Relaxed structures from a DFT study of Pd on Sc's site in ScAl7N8 (Cm)

They can include metastable forms and reference structures, such as a clean host or a free molecule. Learned potentials proposed many of the starting structures, and made any amorphous part.

A periodic cell (Al56N64PdSc7, charge +1, atomic moments summing to 1.6 μB), relaxed in r2SCAN:
128
Lattice="-10.0372 -6.3218 -0.0035 10.0372 -6.3218 0.0035 0.0141 -6.3218 10.9645" pbc="T T T"
Sc -5.032 -9.469 -0.001
N -2.951 -9.484 0.003
Al 0.056 -9.466 0
N 1.99 -9.476 0.014
N -8.081 -6.322 0.007
Al -4.979 -6.322 0.027
N -3.036 -6.322 0.017
N 2.072 -6.322 0.001
Al 5.049 -6.322 0.026
N 7.039 -6.322 0.017
Sc -5.032 -3.174 -0.001
N -2.952 -3.161 0.003
N 1.989 -3.168 0.013
Al -2.477 -11.045 0.947
Al -2.46 -7.915 0.946
Al 2.562 -7.881 0.948
Al 2.562 -4.763 0.948
Al -2.461 -4.729 0.946
Al 2.511 -11.05 0.966
N -0.56 -10.937 1.006
N -0.579 -8.006 0.982
Al -7.527 -7.916 0.962
Al 7.56 -7.921 0.95
N -5.648 -7.787 0.978
N 4.45 -7.81 0.986
N -5.647 -4.856 0.977
N 4.45 -4.832 0.985
N -0.579 -4.638 0.982
N -0.561 -1.708 1.005
Al -4.984 -11.082 2.748
Al -5.001 -7.878 2.744
N -3.09 -7.889 2.746
Al 0.038 -7.922 2.743
Al -5.001 -4.765 2.743
N -3.09 -4.755 2.746
Al 0.037 -4.722 2.744
N -3.072 -11.081 2.752
Al 0.048 -11.059 2.779
N 1.94 -11.048 2.769
Al -9.989 -7.907 2.775
N -8.098 -7.918 2.766
N 1.945 -7.917 2.755
Al 5.053 -7.883 2.752
N 6.966 -7.885 2.756
N 1.945 -4.727 2.755
N -0.63 -9.488 3.532
N -5.646 -6.322 3.548
N 4.398 -6.322 3.545
N -0.63 -3.156 3.532
Al -2.516 -9.481 3.637
Al 7.521 -9.486 3.64
Al -2.44 -6.322 3.648
Al 2.514 -6.322 3.642
Al -2.436 -12.644 3.662
N -0.519 -12.644 3.672
Al 2.515 -12.644 3.651
Al -7.45 -9.489 3.662
N -5.534 -9.482 3.659
Al 2.588 -9.477 3.665
N 4.503 -9.483 3.662
N -0.518 -6.322 3.659
N -2.946 -12.644 5.481
Al 0.043 -12.644 5.522
N 1.995 -12.644 5.502
Sc 5.022 -12.644 5.484
N -7.972 -9.483 5.479
Al -4.974 -9.483 5.511
N -3.019 -9.481 5.496
Sc -0.008 -9.482 5.477
N 2.065 -9.482 5.482
Al 5.064 -9.482 5.514
N 7.018 -9.485 5.499
Sc 10.029 -9.484 5.481
N -2.942 -6.322 5.475
Al 0.041 -6.322 5.512
N 1.993 -6.322 5.499
Sc 5.019 -6.322 5.482
Al -2.464 -14.209 6.428
Al 2.561 -14.239 6.428
Al -2.464 -11.078 6.428
Al 7.578 -11.08 6.428
Al -7.476 -11.046 6.419
Al 2.561 -11.047 6.428
Al -2.46 -7.885 6.424
Al 2.561 -7.919 6.422
N -0.578 -14.133 6.473
N -0.578 -11.154 6.473
N -5.596 -10.969 6.472
N 4.446 -10.968 6.473
N -5.591 -7.997 6.47
N 4.442 -7.995 6.475
N -0.575 -7.806 6.482
N -0.575 -4.838 6.482
Al -4.987 -14.242 8.232
N -3.077 -14.234 8.242
Al 0.047 -14.198 8.228
N 1.955 -14.209 8.241
N -8.085 -11.071 8.236
N -3.077 -11.054 8.243
Al 0.047 -11.089 8.227
N 1.955 -11.078 8.24
Al -9.977 -11.048 8.227
Al -4.987 -11.045 8.232
Al 5.064 -11.044 8.23
N 6.976 -11.049 8.243
Al -4.974 -7.922 8.226
N -3.061 -7.917 8.239
Al 0.06 -7.919 8.23
N 1.953 -7.896 8.239
N -0.615 -12.644 9.03
N -5.628 -9.479 9.031
N 4.409 -9.486 9.034
N -0.596 -6.322 8.987
Al -2.431 -15.799 9.14
N -0.512 -15.797 9.141
Al 2.53 -15.798 9.121
Al -7.482 -12.644 9.111
Al -2.497 -12.644 9.125
Al 2.596 -12.644 9.141
N 4.52 -12.644 9.146
Al 7.523 -12.644 9.119
Al -2.432 -9.489 9.139
N -0.512 -9.491 9.141
Al 2.531 -9.491 9.121
N -5.567 -12.644 9.163
Sc 0.011 -12.644 10.963
Pd 9.985 -12.644 10.959
Al 0.07 -9.5 10.963

A periodic cell (Al56N64PdSc7, charge +3), relaxed in r2SCAN:
128
Lattice="-10.0372 -6.3218 -0.0035 10.0372 -6.3218 0.0035 0.0141 -6.3218 10.9645" pbc="T T T"
Sc -5.022 -9.468 -0.003
N -2.933 -9.496 0.003
N 1.998 -9.482 0.012
N -8.1 -6.322 0.01
Al -4.957 -6.322 0.026
N -3.011 -6.322 0.019
Sc -0.003 -6.322 0.009
N 2.07 -6.322 0.001
Al 5.012 -6.321 0.023
N 7.009 -6.322 0.017
Sc -5.024 -3.174 -0.003
N 1.997 -3.162 0.012
N -2.934 -3.149 0.003
Al -2.542 -11.061 0.946
Al -2.456 -7.924 0.948
Al 7.494 -7.906 0.95
Al -2.457 -4.721 0.948
N -0.558 -11.028 0.958
Al 2.538 -11.029 0.979
N -0.568 -8.036 0.981
Al -7.499 -7.937 0.976
Al 2.566 -7.879 0.952
N -5.637 -7.784 0.976
N 4.452 -7.816 0.986
N -5.637 -4.859 0.975
Al 2.566 -4.764 0.952
N 4.452 -4.826 0.986
N -0.569 -4.609 0.982
N -0.56 -1.618 0.957
Al -4.99 -7.88 2.748
N -3.079 -7.891 2.743
Al 0.054 -7.924 2.743
Al -4.99 -4.763 2.747
N -3.079 -4.753 2.744
Al 0.054 -4.721 2.744
Al 0.077 -14.21 2.811
Al -4.992 -11.083 2.753
N -3.071 -11.086 2.751
Al 0.079 -11.079 2.811
N 1.949 -11.051 2.767
N -8.089 -7.915 2.763
N 1.952 -7.918 2.756
Al 5.046 -7.882 2.757
N 6.967 -7.88 2.755
N 1.952 -4.726 2.757
N -0.629 -9.509 3.495
N -5.632 -6.322 3.543
N 4.4 -6.321 3.547
N -0.629 -3.136 3.496
Al -2.523 -9.484 3.63
Al 7.514 -9.482 3.635
Al 2.519 -6.322 3.646
Al -2.439 -12.644 3.67
N -0.516 -12.644 3.669
Al 2.538 -12.644 3.658
Al -7.444 -9.493 3.669
N -5.53 -9.481 3.66
Al 2.594 -9.472 3.673
N 4.508 -9.483 3.663
Al -2.441 -6.322 3.652
N -0.514 -6.323 3.66
N -2.937 -12.643 5.484
Al 0.057 -12.644 5.528
N 2.001 -12.643 5.499
Sc 5.023 -12.643 5.485
N -7.99 -9.484 5.479
Al -4.964 -9.482 5.51
N -2.999 -9.481 5.494
Sc -0.024 -9.471 5.471
N 2.047 -9.481 5.482
Al 5.073 -9.483 5.513
N 7.037 -9.484 5.497
Sc 10.014 -9.494 5.476
N -2.937 -6.322 5.478
Al 0.059 -6.322 5.515
N 1.998 -6.322 5.502
Sc 5.025 -6.321 5.484
Al -2.453 -14.206 6.428
Al 2.564 -14.242 6.425
Al -2.453 -11.081 6.428
Al 7.57 -11.083 6.43
Al -7.466 -11.044 6.412
Al 2.564 -11.044 6.425
Al -2.467 -7.882 6.427
Al 2.571 -7.921 6.415
N -0.562 -14.141 6.468
N -0.562 -11.146 6.467
N -5.588 -10.967 6.471
N 4.45 -10.964 6.471
N -5.587 -8 6.467
N 4.45 -7.997 6.474
N -0.575 -7.787 6.514
N -0.575 -4.857 6.514
Al 0.092 -17.334 8.229
Al -4.973 -14.245 8.227
N -3.065 -14.234 8.242
Al 0.06 -14.194 8.223
N 1.961 -14.211 8.241
N -8.073 -11.072 8.24
N -3.066 -11.054 8.243
Al 0.06 -11.094 8.222
N 1.961 -11.076 8.24
N 6.98 -11.05 8.246
Al -4.974 -11.042 8.228
Al 5.057 -11.042 8.226
Al 0.092 -7.955 8.228
Al -4.98 -7.923 8.223
N -3.057 -7.915 8.243
N 1.964 -7.894 8.243
N -0.597 -12.644 9.039
N -5.617 -9.481 9.032
N 4.42 -9.484 9.036
Al -2.428 -15.797 9.134
N -0.505 -15.799 9.143
Al 2.549 -15.793 9.116
Al -7.45 -12.644 9.083
Al -2.484 -12.644 9.12
Al 2.597 -12.643 9.136
N 4.523 -12.643 9.142
Al 7.453 -12.644 9.129
Al -2.429 -9.49 9.134
N -0.505 -9.489 9.143
Al 2.549 -9.495 9.116
N -0.594 -6.323 9.088
N -5.552 -12.644 9.167
Al 0.101 -15.769 10.934
Al 0.101 -9.52 10.934
Pd 9.978 -12.645 10.961

A periodic cell (Al56N64PdSc7, charge -3), relaxed in r2SCAN with forces of up to 0.10 eV/Å left:
128
Lattice="-10.0372 -6.3218 -0.0035 10.0372 -6.3218 0.0035 0.0141 -6.3218 10.9645" pbc="T T T"
Al 0.028 -9.578 0.022
N 1.996 -9.463 0.009
N -7.41 -6.34 0.023
Al -5.282 -6.323 0.023
N -3.07 -6.323 0.016
Al 5.021 -6.322 0.038
N 6.918 -6.322 0.017
N 1.988 -3.177 0.011
Al 0.02 -3.078 0.028
Al -2.427 -11.088 0.916
Al 2.532 -11.076 0.939
Al -7.483 -7.909 0.947
Al -2.49 -7.917 0.924
Al 2.529 -7.889 0.94
Al 7.624 -7.874 0.916
Al 2.527 -4.755 0.939
Al -2.491 -4.729 0.924
N -0.63 -10.936 1.029
N -0.591 -8.005 0.976
N -5.549 -7.899 1.036
N 4.404 -7.799 1.001
N -5.561 -4.751 1.032
N 4.403 -4.843 1.001
N -0.592 -4.643 0.978
N -0.608 -1.692 1.012
Al 0.037 -11.079 2.694
Al -10.001 -7.887 2.686
Al 0.016 -7.937 2.733
Al 5.051 -7.881 2.743
Al 5.048 -4.762 2.745
Al 0.017 -4.708 2.735
N -3.093 -11.083 2.756
N 1.955 -11.046 2.769
N -8.081 -7.92 2.764
Al -4.954 -7.897 2.761
N -3.052 -7.89 2.772
N 1.932 -7.919 2.757
N 6.95 -7.882 2.757
N -3.055 -4.754 2.771
Al -4.959 -4.747 2.757
N 1.933 -4.724 2.757
N -5.622 -6.322 3.55
N 4.38 -6.322 3.546
Al -2.428 -12.643 3.643
Al 2.523 -12.644 3.627
Al -2.483 -9.497 3.63
N -0.607 -9.495 3.561
Al 7.553 -9.469 3.633
Al 2.496 -6.323 3.635
N -0.607 -3.148 3.558
N -0.517 -12.645 3.675
Al -7.454 -9.478 3.651
N -5.533 -9.489 3.672
Al 2.584 -9.487 3.652
N 4.505 -9.476 3.674
Al -2.415 -6.321 3.663
N -0.505 -6.322 3.665
Sc 0.007 -15.805 5.488
N -2.945 -12.643 5.477
Al 0.037 -12.644 5.5
N 1.996 -12.643 5.494
N -7.956 -9.477 5.469
Al -4.966 -9.478 5.504
N -3.015 -9.478 5.497
Sc 0.009 -9.483 5.488
N 2.082 -9.487 5.473
Al 5.071 -9.486 5.507
N 7.022 -9.487 5.5
Sc -5.002 -6.321 5.483
N -2.931 -6.321 5.491
Al 0.041 -6.321 5.532
N 2.002 -6.322 5.491
Sc 5.021 -6.322 5.474
Al -2.457 -14.209 6.428
Al 2.554 -14.237 6.425
Al -2.458 -11.077 6.428
Al -7.471 -11.042 6.412
N -5.584 -10.961 6.445
Al 2.554 -11.049 6.425
N 4.451 -8.003 6.449
Al -2.432 -7.884 6.449
Al 2.564 -7.922 6.418
N -0.577 -14.123 6.469
N -0.577 -11.163 6.469
Al 7.607 -11.081 6.455
N 4.437 -10.971 6.465
N -5.6 -7.992 6.462
N -0.556 -7.82 6.479
N -0.553 -4.823 6.484
N -3.076 -14.245 8.227
Al 0.02 -14.208 8.236
N 1.935 -14.207 8.232
N -8.07 -11.055 8.19
Al 0.02 -11.077 8.236
N 1.935 -11.079 8.232
Al -4.986 -11.047 8.215
N -3.075 -11.04 8.228
Al 5.042 -11.04 8.232
N 6.931 -11.041 8.238
Al -4.994 -7.923 8.228
N -3.106 -7.923 8.234
N 1.959 -7.908 8.198
Al 5.051 -7.917 8.218
Al -9.983 -11.126 8.322
Al 0.046 -7.84 8.314
N -0.732 -6.325 8.933
N -0.646 -12.643 9.015
N -5.65 -9.485 9.012
N 4.384 -9.478 9.015
Al -2.431 -15.812 9.138
N -0.524 -15.791 9.133
Al 2.506 -15.814 9.12
Al -7.52 -12.644 9.145
N -5.523 -12.642 9.053
Al -2.548 -12.643 9.142
Al 2.565 -12.643 9.138
N 4.474 -12.642 9.141
Al -2.432 -9.474 9.139
N -0.522 -9.493 9.136
Al 2.503 -9.472 9.121
Al 7.523 -12.643 9.159
Pd -9.545 -12.573 10.76
N -2.953 -15.818 10.949
Sc 5.027 -15.78 10.959
Sc -0.031 -12.646 10.958
N 2.056 -12.643 10.96
N -2.95 -9.469 10.952
Sc 5.03 -9.51 10.955

A periodic cell (Al56N64PdSc7, charge -2, atomic moments summing to 0.8 μB), relaxed in r2SCAN:
128
Lattice="-10.0372 -6.3218 -0.0035 10.0372 -6.3218 0.0035 0.0141 -6.3218 10.9645" pbc="T T T"
Al 0.035 -9.561 0.013
N 2.001 -9.47 0.012
N -7.535 -6.348 0
Al -5.145 -6.328 0.027
N -3.067 -6.327 0.015
Al 5.019 -6.326 0.039
N 6.922 -6.329 0.019
N 1.988 -3.171 0.018
Al 0.018 -3.11 0.043
Al -2.462 -11.09 0.916
Al 2.57 -11.074 0.932
Al -2.484 -7.925 0.929
Al 2.535 -7.89 0.945
Al 7.626 -7.883 0.924
Al 2.53 -4.756 0.945
Al -2.482 -4.73 0.933
N -0.644 -10.949 1.001
N -0.589 -8.016 0.975
Al -7.464 -7.91 0.952
N -5.549 -7.875 1.023
N 4.408 -7.805 1.003
N -5.555 -4.78 1.016
N 4.406 -4.844 1.002
N -0.589 -4.661 0.985
N -0.599 -1.707 1.014
Al 0.033 -11.082 2.699
Al 0.019 -7.938 2.734
Al 5.052 -7.884 2.747
Al 5.045 -4.765 2.749
Al 0.021 -4.718 2.745
Al 0.037 -1.585 2.701
N -3.092 -11.085 2.754
N 1.952 -11.052 2.751
N -8.079 -7.923 2.762
Al -4.958 -7.896 2.76
N -3.055 -7.892 2.769
N 1.931 -7.921 2.759
N 6.952 -7.886 2.758
Al -4.961 -4.752 2.757
N -3.057 -4.756 2.769
N 1.934 -4.728 2.762
N -0.613 -9.505 3.543
N -5.626 -6.323 3.547
Al -2.43 -12.647 3.645
Al 2.521 -12.646 3.628
Al -2.492 -9.499 3.629
Al 7.55 -9.473 3.637
Al 2.498 -6.326 3.641
N 4.382 -6.325 3.551
N -0.608 -3.159 3.564
N -0.516 -12.649 3.668
Al -7.454 -9.482 3.656
N -5.533 -9.489 3.671
Al 2.579 -9.489 3.653
N 4.5 -9.481 3.673
Al -2.42 -6.324 3.664
N -0.508 -6.33 3.671
Sc 0.007 -15.808 5.493
N -2.944 -12.643 5.478
Al 0.042 -12.643 5.498
N 1.999 -12.642 5.493
Sc 5.028 -12.64 5.485
N -7.956 -9.479 5.478
Al -4.967 -9.48 5.506
N -3.013 -9.479 5.496
Sc -0.003 -9.478 5.479
N 2.071 -9.483 5.479
Al 5.065 -9.484 5.51
N 7.018 -9.485 5.503
N -2.937 -6.32 5.49
Al 0.04 -6.318 5.532
N 1.997 -6.321 5.5
Sc 5.021 -6.324 5.479
Al -2.452 -14.208 6.425
Al 2.559 -14.236 6.426
Al -2.452 -11.078 6.426
Al -7.471 -11.043 6.42
Al 2.553 -11.046 6.427
Al -2.447 -7.883 6.445
Al 2.554 -7.918 6.431
N -0.572 -14.122 6.467
N -0.57 -11.158 6.466
Al 7.597 -11.079 6.452
N -5.584 -10.963 6.455
N 4.436 -10.969 6.47
N -5.594 -7.993 6.465
N 4.441 -8.001 6.461
N -0.567 -7.811 6.488
N -0.56 -4.829 6.494
N -3.068 -14.245 8.228
Al 0.027 -14.204 8.232
N 1.941 -14.207 8.234
N -8.069 -11.066 8.213
Al 0.026 -11.075 8.235
N 1.938 -11.073 8.236
Al -4.968 -11.038 8.216
N -3.062 -11.039 8.229
Al 5.044 -11.041 8.234
N 6.939 -11.045 8.244
Al -4.986 -7.918 8.231
N -3.09 -7.917 8.24
N 1.945 -7.881 8.233
Al 5.064 -7.924 8.22
Al -9.986 -11.11 8.306
Al 0.029 -7.851 8.29
N -0.637 -12.64 9.018
N -5.638 -9.483 9.017
N 4.385 -9.475 9.018
N -0.694 -6.313 8.998
Al -2.429 -15.81 9.138
N -0.519 -15.789 9.132
Al 2.516 -15.808 9.124
Al -7.435 -12.631 9.125
N -5.494 -12.641 9.078
Al -2.532 -12.643 9.134
Al 2.571 -12.641 9.139
N 4.48 -12.642 9.143
Al -2.425 -9.474 9.143
N -0.514 -9.486 9.143
Al 2.502 -9.47 9.129
Al 7.528 -12.64 9.166
N -2.957 -15.817 10.95
Pd -9.652 -12.494 10.862
Sc 5.037 -15.781 10.963
Sc -0.017 -12.656 10.959
N 2.063 -12.645 10.962
N -2.942 -9.476 10.956
Sc 5.025 -9.51 10.957

A periodic cell (Al56N64PdSc7, atomic moments summing to 2.4 μB), relaxed in r2SCAN:
128
Lattice="-10.0372 -6.3218 -0.0035 10.0372 -6.3218 0.0035 0.0141 -6.3218 10.9645" pbc="T T T"
Al 0.045 -9.496 0.014
N 1.989 -9.487 0.017
N -7.876 -6.322 0.001
Al -4.978 -6.322 0.03
N -3.021 -6.322 0.017
Sc -0.02 -6.322 0.001
N 2.053 -6.322 0.001
Al 5.023 -6.321 0.031
N 6.959 -6.322 0.017
N 1.989 -3.157 0.017
Al 0.045 -3.148 0.014
Al -2.474 -11.071 0.932
Al -7.476 -7.896 0.949
Al -2.464 -7.923 0.943
Al 2.542 -7.888 0.947
Al 7.563 -7.895 0.936
Al 2.542 -4.755 0.947
Al -2.464 -4.72 0.943
Al 2.561 -11.07 0.953
N -0.594 -10.953 1.001
N -0.578 -8.01 0.985
N -5.589 -7.81 0.99
N 4.422 -7.811 0.994
N -5.589 -4.833 0.989
N 4.422 -4.832 0.993
N -0.579 -4.633 0.986
N -0.595 -1.691 1.001
Al 0.046 -11.064 2.748
Al -9.991 -7.902 2.745
Al -4.978 -7.884 2.749
Al 0.03 -7.926 2.748
Al -4.978 -4.759 2.749
Al 5.046 -4.761 2.75
Al 0.03 -4.717 2.748
N -3.082 -11.082 2.751
N 1.95 -11.05 2.759
N -8.088 -7.916 2.756
N -3.071 -7.89 2.757
N 1.938 -7.919 2.759
Al 5.046 -7.882 2.75
N 6.955 -7.884 2.755
N -3.071 -4.754 2.757
N 1.937 -4.725 2.759
N -0.622 -9.496 3.538
N -5.634 -6.322 3.546
N 4.389 -6.322 3.549
N -0.623 -3.148 3.538
Al 2.522 -12.644 3.643
Al -2.507 -9.49 3.635
Al 7.53 -9.477 3.639
Al 2.505 -6.322 3.642
Al -2.436 -12.644 3.655
N -0.518 -12.644 3.668
Al -7.452 -9.484 3.658
N -5.534 -9.482 3.664
Al 2.585 -9.482 3.661
N 4.503 -9.483 3.667
Al -2.431 -6.322 3.658
N -0.514 -6.322 3.665
N -2.944 -12.644 5.479
Al 0.044 -12.644 5.512
N 1.997 -12.644 5.499
Sc 5.023 -12.643 5.486
N -7.969 -9.484 5.479
Al -4.973 -9.485 5.511
N -3.019 -9.482 5.497
Sc -0.005 -9.479 5.479
N 2.068 -9.481 5.482
Al 5.064 -9.481 5.514
N 7.019 -9.484 5.5
Sc 10.033 -9.486 5.483
N -2.943 -6.322 5.482
Al 0.041 -6.322 5.518
N 1.992 -6.322 5.5
Sc 5.02 -6.322 5.48
Al -2.457 -14.209 6.426
Al 2.559 -14.241 6.428
Al -2.457 -11.078 6.426
Al 7.58 -11.08 6.436
Al -7.477 -11.048 6.425
Al 2.559 -11.046 6.428
Al -2.457 -7.886 6.433
Al 2.56 -7.917 6.429
N -0.573 -14.131 6.47
N -0.573 -11.156 6.469
N -5.593 -10.97 6.47
N 4.443 -10.968 6.472
N -5.594 -7.997 6.468
N 4.445 -7.995 6.473
N -0.573 -7.806 6.484
N -0.572 -4.837 6.484
Al -4.974 -14.243 8.229
N -3.066 -14.239 8.237
Al 0.04 -14.205 8.23
N 1.948 -14.212 8.24
Al -9.986 -11.074 8.244
N -8.083 -11.079 8.238
Al 0.04 -11.082 8.229
N 1.948 -11.075 8.24
N 6.961 -11.051 8.244
Al -4.974 -11.044 8.229
N -3.066 -11.048 8.238
Al 5.054 -11.044 8.233
Al -4.983 -7.921 8.229
N -3.076 -7.915 8.24
Al 0.052 -7.892 8.247
N 1.954 -7.887 8.241
N -0.615 -12.644 9.027
N -5.634 -9.484 9.027
N 4.403 -9.481 9.03
N -0.637 -6.322 9
Al -2.428 -15.807 9.139
N -0.511 -15.801 9.143
Al 2.522 -15.806 9.126
Al -7.44 -12.644 9.13
N -5.52 -12.644 9.144
Al -2.5 -12.644 9.124
Al 2.583 -12.644 9.141
N 4.497 -12.643 9.143
Al 7.519 -12.644 9.145
Al -2.428 -9.48 9.139
N -0.511 -9.486 9.143
Al 2.522 -9.481 9.126
Pd -9.964 -12.644 10.947
N -2.938 -15.812 10.962
Sc 5.028 -15.799 10.965
N -2.939 -9.476 10.962
Sc 5.028 -9.487 10.965

A periodic cell (Al56N64PdSc7, charge +2, atomic moments summing to 0.8 μB), relaxed in r2SCAN with forces of up to 0.11 eV/Å left:
128
Lattice="-10.0372 -6.3218 -0.0035 10.0372 -6.3218 0.0035 0.0141 -6.3218 10.9645" pbc="T T T"
Sc -5.023 -9.468 0.009
N -2.937 -9.502 0.01
N 1.993 -9.485 0.02
N -8.107 -6.321 -0.001
Al -4.972 -6.321 0.035
N -3.021 -6.322 0.029
Sc -0.005 -6.322 0.024
N 2.069 -6.322 0.006
Al 5.031 -6.321 0.028
N 7.031 -6.321 0.013
Sc -5.024 -3.174 0.009
N 1.993 -3.158 0.019
N -2.938 -3.142 0.009
Al -2.509 -11.063 0.962
N -0.554 -11.032 1.017
Al 2.521 -11.05 0.977
N -0.573 -8.035 0.987
Al -7.516 -7.915 0.972
Al -2.459 -7.929 0.952
Al 2.56 -7.882 0.955
Al 7.527 -7.901 0.963
N -5.643 -7.788 0.985
N 4.449 -7.811 0.991
N -5.643 -4.854 0.985
Al 2.56 -4.76 0.955
N 4.449 -4.83 0.991
Al -2.459 -4.714 0.952
N -0.573 -4.607 0.987
N -0.554 -1.61 1.01
Al 0.069 -14.208 2.812
Al -4.99 -11.083 2.757
N -3.075 -11.086 2.762
Al 0.069 -11.077 2.816
N 1.951 -11.053 2.777
N -8.087 -7.912 2.772
Al -4.991 -7.879 2.752
N -3.079 -7.892 2.751
Al 0.048 -7.93 2.751
N 1.951 -7.92 2.761
Al 5.048 -7.881 2.761
N 6.962 -7.879 2.765
Al -4.99 -4.764 2.752
N -3.078 -4.751 2.751
Al 0.048 -4.713 2.75
N 1.951 -4.723 2.761
N -0.627 -9.503 3.523
N -0.627 -3.139 3.521
Al -2.517 -9.486 3.643
Al 7.52 -9.479 3.645
N -5.635 -6.322 3.553
Al 2.513 -6.321 3.647
N 4.395 -6.321 3.551
Al -2.437 -12.644 3.679
N -0.517 -12.643 3.695
Al 2.531 -12.644 3.667
Al -7.448 -9.488 3.673
N -5.533 -9.481 3.663
Al 2.59 -9.476 3.676
N 4.505 -9.484 3.666
Al -2.441 -6.322 3.658
N -0.517 -6.321 3.653
N -2.943 -12.644 5.496
Al 0.05 -12.644 5.543
N 1.999 -12.644 5.514
Sc 5.026 -12.644 5.491
N -7.976 -9.481 5.487
Al -4.968 -9.482 5.513
N -3.011 -9.484 5.503
Sc -0.011 -9.482 5.478
N 2.063 -9.485 5.49
Al 5.07 -9.483 5.516
N 7.027 -9.481 5.506
Sc 10.026 -9.484 5.481
N -2.937 -6.322 5.485
Al 0.055 -6.322 5.508
N 2.002 -6.322 5.502
Sc 5.023 -6.321 5.488
Al -2.454 -14.208 6.44
Al 2.567 -14.24 6.437
Al -2.454 -11.08 6.44
Al 7.58 -11.078 6.431
Al -7.467 -11.045 6.418
Al 2.568 -11.047 6.437
Al -2.457 -7.887 6.428
Al 2.571 -7.92 6.421
N -0.566 -14.139 6.487
N -0.566 -11.15 6.486
N -5.587 -10.968 6.477
N 4.452 -10.966 6.478
N -5.586 -7.999 6.474
N 4.452 -7.997 6.48
N -0.57 -7.801 6.485
N -0.57 -4.843 6.487
Al -4.98 -14.243 8.238
Al 0.052 -14.201 8.242
N 1.956 -14.212 8.25
N -8.075 -11.07 8.237
Al 0.052 -11.088 8.241
N 1.956 -11.077 8.249
N 6.975 -11.051 8.246
Al -9.956 -11.034 8.214
Al -4.981 -11.045 8.238
Al 5.059 -11.043 8.235
Al -4.979 -7.923 8.231
N -3.063 -7.916 8.242
Al 0.081 -7.935 8.215
N 1.963 -7.897 8.24
N -3.07 -14.238 8.254
N -3.071 -11.051 8.254
N -5.622 -9.48 9.041
N 4.415 -9.485 9.044
N -0.594 -6.326 8.992
Al -2.425 -15.806 9.142
Al 2.539 -15.798 9.125
Al -7.468 -12.645 9.099
Al -2.49 -12.644 9.13
N -0.602 -12.645 9.054
Al 2.596 -12.644 9.143
Al 7.495 -12.645 9.115
Al -2.426 -9.483 9.141
Al 2.539 -9.491 9.124
N -0.504 -15.812 9.153
N -5.559 -12.644 9.172
N 4.521 -12.644 9.152
N -0.505 -9.478 9.151
Pd 9.952 -12.641 10.923
Al 0.086 -15.8 10.962
Al 0.086 -9.487 10.959

A periodic cell (Al56N64PdSc7, charge -3), relaxed in r2SCAN with forces of up to 0.11 eV/Å left:
128
Lattice="-10.0372 -6.3218 -0.0035 10.0372 -6.3218 0.0035 0.0141 -6.3218 10.9645" pbc="T T T"
Al 0.047 -9.591 0.018
Sc 4.985 -9.473 0.006
N 2.017 -9.436 0.005
Al -5.271 -6.332 0.013
N -3.081 -6.326 0.01
Al 5.022 -6.325 0.034
N 6.919 -6.323 0.013
N 1.978 -3.178 0.009
Al 0.009 -3.102 0.03
Pd 0.468 -12.358 0.121
Al -2.493 -11.078 0.923
Al 2.463 -11.118 0.913
Al -7.487 -7.911 0.94
Al -2.491 -7.921 0.92
Al 2.535 -7.88 0.945
Al 7.621 -7.878 0.912
Al 2.526 -4.753 0.941
Al -2.5 -4.734 0.921
N -0.592 -8.004 0.97
N -5.562 -7.892 1.039
N 4.41 -7.796 1.005
N -5.605 -4.78 1.022
N 4.403 -4.843 1.001
N -0.602 -4.655 0.976
N -0.606 -1.699 0.992
N -0.721 -10.867 1.068
Al 0.053 -11.093 2.684
Al -10 -7.878 2.67
Al 0.013 -7.94 2.73
Al 5.054 -7.878 2.745
Al -4.982 -4.752 2.746
Al 0.013 -4.709 2.733
N -3.115 -11.083 2.768
N 1.97 -11.033 2.796
N -8.08 -7.918 2.763
Al -4.959 -7.897 2.763
N -3.056 -7.893 2.768
N 1.929 -7.914 2.76
N 6.952 -7.879 2.754
N -3.07 -4.755 2.763
Al 5.034 -4.76 2.753
N 1.929 -4.722 2.758
N -0.61 -3.146 3.547
Al -2.43 -12.641 3.643
Al 2.522 -12.638 3.631
Al -2.482 -9.499 3.627
N -0.607 -9.497 3.561
Al 7.548 -9.47 3.625
N -5.623 -6.325 3.554
Al 2.491 -6.322 3.638
N 4.373 -6.323 3.551
N -0.521 -12.647 3.676
Al -7.46 -9.475 3.654
N -5.542 -9.486 3.675
Al 2.589 -9.479 3.658
N 4.509 -9.473 3.672
Al -2.422 -6.321 3.657
N -0.51 -6.32 3.663
N -2.946 -12.644 5.478
Al 0.041 -12.645 5.498
N 1.999 -12.644 5.499
N -7.961 -9.476 5.475
Al -4.968 -9.477 5.503
N -3.019 -9.479 5.495
Sc 0.012 -9.488 5.479
N 2.086 -9.482 5.482
Al 5.072 -9.486 5.503
N 7.025 -9.488 5.497
Sc 10.038 -9.484 5.483
Sc -5.002 -6.321 5.483
N -2.932 -6.321 5.488
Al 0.035 -6.321 5.526
N 1.996 -6.32 5.496
Sc 5.02 -6.32 5.476
Al -2.451 -14.21 6.423
Al 2.557 -14.236 6.428
Al -2.453 -11.077 6.423
Al -7.478 -11.04 6.417
N -5.59 -10.959 6.446
Al 2.558 -11.048 6.426
N 4.448 -8.003 6.448
Al -2.438 -7.886 6.443
Al 2.56 -7.921 6.422
N -0.573 -14.125 6.466
N -0.574 -11.165 6.466
Al 7.606 -11.082 6.453
N 4.443 -10.97 6.468
N -5.596 -7.992 6.467
N -0.563 -7.821 6.47
N -0.554 -4.826 6.486
N -3.066 -14.251 8.221
Al 0.021 -14.212 8.234
N 1.937 -14.208 8.231
N -8.072 -11.067 8.207
Al 0.02 -11.08 8.233
N 1.935 -11.077 8.232
N 6.947 -11.051 8.243
Al -4.967 -11.037 8.206
N -3.063 -11.038 8.223
Al 5.053 -11.046 8.234
Al -4.982 -7.918 8.233
N -3.088 -7.915 8.237
N 1.944 -7.898 8.209
Al 5.069 -7.928 8.207
Al -9.989 -11.129 8.319
Al 0.029 -7.849 8.285
N -5.488 -12.643 9.033
N -0.646 -12.645 9.012
N -5.639 -9.484 9.009
N 4.382 -9.478 9.006
N -0.659 -6.337 8.99
Al -2.429 -15.814 9.141
N -0.522 -15.795 9.131
Al 2.514 -15.809 9.125
Al -7.443 -12.651 9.086
Al -2.547 -12.646 9.137
Al 2.565 -12.643 9.139
N 4.474 -12.642 9.141
Al -2.433 -9.473 9.143
N -0.52 -9.493 9.134
Al 2.499 -9.471 9.121
Al 7.577 -12.644 9.169
N -2.984 -15.808 10.941
N -7.428 -12.721 10.893
Sc -0.025 -12.654 10.954
N 2.06 -12.636 10.962
N -2.967 -9.474 10.953
Sc 5.008 -9.503 10.953
